Simulation summary

formula; space group; case; theory; remark; result; experimental value
m-HfO2; -; (010) facet, 5.2 Å film; HSE06@PBE; -; electron affinity (EA) 1.64 eV; HfO2 (phase not stated): electron affinity = 2.5 eV
CoIr2; Immm; (100) facet, 6.7 Å film; PBE; -; total magnetic moment per atom 0.60 μB/atom; -
As2CoEuMn; I-4m2; Ge at the As position, 25% Ge; PBEsol; -; "total magnetization of the cell 13.11 μ_B; maximum site-projected spin moment 6.641 μ_B"; -
ordered WS0.5Te1.5; P3m1; I at the S position, 1 in 4; LDA; doubtful: it includes the strain energy of another functional's geometry; substitution energy 1.54 eV; -
ordered Hf0.5Ti0.5Se2; I4_1/amd; (110) facet, 12.5 Å film; LDA; -; theoretical lowest direct bandgap 0.746 eV; -
Hf8N5; P-4m2; neutral Hf vacancy defect (site 4 of 4), 26-atom cell; r2SCAN; -; DOS within ~0.4 eV of E_F 0.448 states/eV per atom; -
In3AsSb2; P-3m1; -; SevenNet-0 (machine-learned potential); -; ΔE_f -0.03 eV/atom; -
rhombohedral Al4C3; -; -; B3LYP; -; theoretical lowest direct bandgap 3.603 eV; -
CuO; P4_2/mmc; (101) facet, 10.2 Å film; PBEsol; doubtful: it includes the strain energy of another functional's geometry; γ_surf 0.80 J/m^2; -
w-BN; P6_3mc; neutral N self-interstitial, 36-atom cell, B-rich; PBEsol; -; defect formation enthalpy ΔH_f 11.39 eV; -
GeSi5; I-4m2; (100) facet, 3.9 Å film, hydrogen-capped; HSE06@PBE; -; theoretical bandgap 2.87 eV; -
AsCaCdI; Pmm2; -; MS2; -; V/N 38.3 Å^3/atom; -
CdMg3Te6Zn2; P31m; -; PBEsol; -; ΔE_f -0.60 eV/atom; -
ordered Sn0.5Ge0.5O2; Pmn2_1; neutral Sn vacancy defect, 24-atom cell; LDA; -; "total magnetization of the cell 4.001 μ_B; maximum site-projected spin moment 0.545 μ_B"; -
C2HfTa; P4/mmm; (110) facet, 6.8 Å film; optB88-vdW; doubtful: it includes the strain energy of another functional's geometry; γ_surf 1.82 J/m^2; -
ordered Mg0.5Cd0.5S; R-3m; neutral Mg vacancy defect, 28-atom cell, from the pure elements; r2SCAN; -; defect formation enthalpy ΔH_f 5.47 eV; -
ordered Mg0.5Hg0.5Te; R3m; neutral Mg vacancy defect, 28-atom cell; r2SCAN; -; "average outward displacement of the defect's nearest neighbors -0.203 angstrom; largest displacement magnitude among host-lattice atoms 0.295 angstrom"; -
C2SiTa; P3m1; neutral Si vacancy defect (site 2 of 3), 36-atom cell; PBEsol; -; DOS within ~0.4 eV of E_F 0.392 states/eV per atom; -
NbRu2Ti; P4/mmm; (110) facet, 4.3 Å film; r2SCAN; doubtful; DOS within ~0.2 eV of E_F 0.749 states/eV per atom; -
Al2NiRu; P4/mmm; (110) facet, 10.5 Å film; PBEsol; -; γ_surf 2.21 J/m^2; -
2H-AlN; -; neutral antisite Al on the N sublattice, 36-atom cell, Al-rich; PBE; -; defect formation enthalpy ΔH_f 8.59 eV; -
CMoNTa; P3m1; (11-20) facet, 8.8 Å film; r2SCAN+SOC; doubtful: it includes the strain energy of another functional's geometry; γ_surf 2.65 J/m^2; -
AlAsBSb; R3m; (11-20) facet, 7.8 Å film; r2SCAN; -; electron affinity (EA) 4.42 eV; -
ordered PbS0.8Te0.2; C2/m; -; PBE; doubtful; directional harmonic mean hole mass ⟨1/m_h*⟩⁻¹ 0.147 m₀; -
CoNi2Si6; P-3m1; neutral Si-on-Ni antisite, 36-atom cell; r2SCAN; -; DOS within ~0.4 eV of E_F 0.231 states/eV per atom; -
ordered Ga0.5Al2.5N2As; P3m1; O at the N position (site 1 of 4), 1 in 16; PBE; -; DOS within ~0.4 eV of E_F 0.148 states/eV per atom; -
AlGaMgO4; R3m; (11-20) facet, 7.9 Å film; CHGNet 0.3.0 (machine-learned potential); -; γ_surf 0.74 J/m^2; -
ZrTiO4; I-4m2; Pd substituting for Ti, 1 in 5; PBEsol; -; "cell parameter a 3.904 angstrom; length of lattice vector c 10.11 angstrom; avg. dopant–NN distance (6 neighbors) 2.008 angstrom; relative change in volume per atom 0.520 %"; -
CdHgSSe; P3m1; (11-20) surface, 8.6 Å film; vdW-DF-cx; -; electron affinity (EA) 4.46 eV; -
HfTe2; P-3m1; sheet, 3 layers; LDA; -; DOS within ~0.2 eV of E_F 0.298 states/eV per atom; -
Cl2Mg; Pmma; 2D slab, 3 layers; r2SCAN+D3(BJ); -; ionization potential 7.93 eV; -
BaPbTi2O6; I4mm; -; PBE; -; "volumetric mass density 6.277 g/cm³; mean nearest-neighbour distance 2.019 angstrom; cell parameter a 5.486 angstrom; length of lattice vector c 9.428 angstrom; average distance d_avg from Ba to the 12 nearest atoms 2.980 angstrom; average distance d_avg from Pb to the 12 nearest atoms 2.922 angstrom"; -